DFT results

Q: What does LDA give for the Mg_In defect in AgZn2InSe4 (space group P1) (substituted fraction x = 1/4)?
A: The calculated gap between filled and empty levels is 0.000 eV.